Simulation summary

SevenNet-0+D3(BJ) (machine-learned potential) predicts that C$_{5}$H$_{4}$Br$_{2}$OS$_{2}$ (space group C2/c, #15) has a shear modulus (Hill average) of 5.43 GPa, a Young's modulus (Hill average) of 14.29 GPa and a Poisson's ratio (Hill average) of 0.316.

optPBE-vdW gives Cl$_{6}$InRbZn (space group P312, #149) an elastic Debye temperature of 173.8 K.